{"formula": "RuPdSi", "sg": "P4/nmm", "xc": "r2SCAN+rVV10", "volume per atom [A^3/atom]": 14.6}
{"formula": "CuSc6P2", "sg": "P-62m, hexagonal", "xc": "HSE06", "elastic stiffness coefficient c13 [GPa]": 58.87, "elastic stiffness coefficient c33 [GPa]": 120.2, "elastic stiffness coefficient c44 [GPa]": 63.65, "largest atomic spin magnetic moment [Bohr magnetons]": 0.653, "Poisson's ratio νH in the Hill approximation": 0.244, "longitudinal sound speed in the polycrystalline material [km s⁻¹]": 6.499}